Simulation summary

Ta2LuYN4O2 (space group Fmm2), constrained to the LaLuTa2N4O2 lattice by LC-ωPBE → absorption edge at α = 10 μm⁻¹ 6.900 eV, R(589 nm) 15.49 %, real refractive index (589 nm) 2.298, optical constant k at λ = 589 nm 0.000, real refractive index (193 nm) 2.852, optical constant k at λ = 193 nm 0.000